Computed values

formula  system  method  remark  result
alpha-AlF₃ (01-12), 6-fold coordinated site  ligand transfer F* + SiBr4 → Br* + SiFBr3, which hands Br to a top Al atom (originally bonded to 6 F), surface unit cell of 1.92 nm²  ωB97M-V//r2SCAN+rVV10  not checked against measurements  most strongly bound state energy found, relative to the isolated reactants -1.41 eV; ΔE (most strongly bound state found → separated products) 1.20 eV
fluorine-passivated wurtzite ZnO(10-10) with 11.9 fluorine atoms per nm²  ligand transfer F* + HfCl4 → Cl* + HfFCl3, which hands Cl to a top Zn atom (originally bonded to 4 F and 1 O), surface unit cell of 1.34 nm²  ωB97M-V//r2SCAN+rVV10  not checked against measurements; the surface is metastable, as it has a lower form  most strongly bound state energy found, relative to the isolated reactants -2.67 eV; ΔE (most strongly bound state found → separated products) 1.94 eV
fluorinated beta-Ga₂O₃(010), 11.6 F/nm²  ligand transfer F* + SiBr(CH3)3 → Br* + SiF(CH3)3, which hands Br to a top Ga atom (originally bonded to 3 F and 2 O), surface unit cell of 1.37 nm²  rev-vdW-DF2//r2SCAN+rVV10  not checked against measurements; the surface is metastable, as it has a lower form  most strongly bound state energy found, relative to the isolated reactants -1.87 eV
MgF₂ (110)  ligand transfer F* + AlCl2(CH3) → Cl* + AlFCl(CH3), which hands Cl to a top Mg atom (originally bonded to 5 F), surface unit cell of 1.58 nm²  HSE06-D3(BJ)//r2SCAN+rVV10  not checked against measurements  most strongly bound state energy found, relative to the isolated reactants -2.44 eV
amorphous HfO₂ with 6.7 F/nm²  ligand transfer F* + Ga(CH3)3 → CH3* + GaF(CH3)2, which hands CH3 to a top Hf atom (originally bonded to 5 F and 1 O), surface unit cell of 1.19 nm²  ωB97M-V//r2SCAN+rVV10  not checked against measurements; one patch of a glass that a learned potential made; the surface is metastable, as it has a lower form  most strongly bound state energy found, relative to the isolated reactants -1.26 eV; ΔE (most strongly bound state found → separated products) 2.20 eV